1. m-zirconia, Ge-N pair (GeZr–NO), minimum-energy configuration at every charge state: HSE06 (remark: a charge isn't stable at this strain; not checked against measurements) change in formation energy at +2% biaxial strain in the (001) plane (charge +1, Fermi level at the valence band top) 110 meV